{"formula": "monoclinic hafnia", "sg": "P21/c", "case": "Ta-Si pair (Ta_Hf–Si_Hf), charge 0, spin 1/2, about C1 symmetry, nucleus: O with 1 Si at 1.67 Å and 2 Hf at 2.13 to 2.18 Å, 1.67 Å from the atom with the most spin", "xc": "r²SCAN on HSE06 geometries", "C_Q(¹⁷O) [MHz]": -3.14, "N↑ − N↓ in the atom's Voronoi cell [electrons]": 0.054}
{"formula": "monoclinic zirconium dioxide", "case": "Mg-Cl pair (Mg_Zr–Cl_O), charge 0, spin 1/2, on the O site with 3 Zr at a mean 2.09 Å, about C1 symmetry, nucleus: O with 3 Zr at 2.05 to 2.13 Å, 2.69 Å from the atom with the most spin", "xc": "r²SCAN on HSE06 geometries", "remark": "this charge is never the stable one", "C_Q(¹⁷O) [MHz]": -0.89, "N↑ − N↓ in the atom's Voronoi cell [electrons]": 0.041}